First-principles data

Rb4SeS (P4/mmm) by r2SCAN+rVV10 -> in-plane (ab) hole effective mass 5.1 m_e, c-axis hole effective mass 5.0 m_e